Simulation summary

With vdW-DF2, we obtain for benzene adsorbed on bare Ru(0001) (coverage 0.99 per nm², intact) a shortest bond from adsorbate C to surface Ru of 2.35 Å.